[HSE06] rubidium sodium copper iodide (RbNaCu2I4) (I222, no. 23): theoretical band gap = 3.63 eV
[r2SCAN+rVV10 shifted to the HSE06 gap] rubidium cadmium palladium chloride (Rb2Cd2PdCl8) (C2/m, no. 12): optical absorption edge at 1 μm⁻¹ (direct transitions only) = 3.45 eV, theoretical onset–gap separation (E_onset − E_gap) = 0.06 eV, optical absorption edge at 10 μm⁻¹ (direct transitions only) = 4.62 eV, coefficient of direct absorption for 589 nm light = 0.00 per μm, ideal solar conversion efficiency of a 0.5 micron thick PV cell without phonon-assisted absorption = 0.8 %